Mg2CaHgO4 (space group R3m) was studied in LDA, where its electron effective mass equals 0.35 electron masses.
Within LDA, MgCd₃Zn₂S₆ (space group #156) is found to have an electron effective mass of 0.15 electron masses.
ZnN₄H₈Br₂ (space group #12) ((001)-plane biaxial strain: +2%, cell clamped out of plane) was studied in r2SCAN, where its electron effective mass equals 0.60 electron masses.
Within PBE, scandium sesquiselenide (space group #62) (remark: doubtful: the gap is so narrow that the bands may be inverted) is found to have an electron effective mass of 0.66 electron masses.
K₃Cd₂Cl₇ (space group #139) was studied in LDA, where its electron effective mass equals 0.41 electron masses.
Within PBE, In₂GaAl₃P₆ (space group #115) (-2% isotropic strain within the (110) plane) (remark: doubtful) is found to have an electron effective mass of 0.35 electron masses.
Within LDA, Cd₇S₅Se₂ (space group #119) ([001], [110] shear strain component = +2.25%) is found to have an electron effective mass of 0.07 electron masses.
Within PBE, InGaScAlO₆ (space group #146) (+3% strain along [0001], no Poisson relaxation) is found to have an electron effective mass of 0.33 electron masses.
Within r2SCAN, aluminium nitride (space group #216) (at 3 GPa) is found to have an electron effective mass of 0.37 electron masses.
Li₂La₂Si₃O₁₀ (space group #139) was studied in r2SCAN, where its electron effective mass equals 1.20 electron masses.
Within LDA, Zn₃S₂Se (space group #119) (-1.5% isotropic strain within the (001) plane) is found to have an electron effective mass of 0.14 electron masses.
Within PBE, Sn₃SiO₈ (space group #148) is found to have an electron effective mass of 0.15 electron masses.
Within r2SCAN, MgY2Te4 (space group P-6m2) (+2% biaxial strain in the (0001) plane) is found to have an electron effective mass of 0.99 electron masses.
8H-zinc monosulfide ((0001)-plane biaxial strain: -3%, cell clamped out of plane) was studied in PBE, where its electron effective mass equals 0.18 electron masses. Measurements on unstrained ZnS (phase not stated) find an electron mass of 0.27 m_e (300 K, zincblende and wurtzite not distinguished).
BST 50/50 (space group #123) ([110], [001] shear strain component = +4.5%) was studied in vdW-DF-cx (remark: doubtful: the result may have an error that comes from the set-up or the analysis), where its electron effective mass equals 0.56 electron masses.
Within r2SCAN, Y2Sc3Al2InN8 (space group Pmm2) (+1.8% shear strain between [100] and [010]) is found to have an electron effective mass of 0.36 electron masses.
SrAl₂ZrO₆ (space group #121) was studied in r2SCAN, where its electron effective mass equals 1.24 electron masses.
Within PBE, Ga₅PAs₄ (space group #82) is found to have an electron effective mass of 0.03 electron masses.
h-boron nitride (space group #194) (at 2 GPa) was studied in PBE, where its electron effective mass equals 0.45 electron masses.
Within AM05, Pb3SnTe4 (space group P4/mmm) is found to have an electron effective mass of 0.12 electron masses.
W₃MoSe₈ (space group #25) (at 1.5 GPa) was studied in PBEsol (remark: doubtful), where its electron effective mass equals 0.68 electron masses.
Within r2SCAN+rVV10, demicheleite-(I) (bismuth thioiodide) (under uniaxial strain of -1.5% in the [100] direction) is found to have an electron effective mass of 0.35 electron masses.
Within PBE, TiC₂O₆ (space group #21) is found to have an electron effective mass of 1.95 electron masses.
2H delafossite silver aluminium oxide (+0.5% isotropic strain within the (0001) plane) was studied in r2SCAN, where its electron effective mass equals 0.53 electron masses.